monoclinic Li2Ge2AsP (#6) / RPA@r2SCAN (remark: doubtful: the cell and its end members may not have kept one structure) / enthalpy of mixing ΔH_mix from the R3m end members LiGeP and LiGeAs 7.697 meV/atom